Calculated properties

formula  case  theory  remark  E(solute at its most stable site on either fracture surface) − E(solute on a substitutional site in bulk Mo) [eV]
Ta-doped Σ19 (116)[1-10] symmetric tilt grain boundary in bcc Mo  area per solute atom of 0.61 nm²  r2SCAN  not checked against measurements  0.09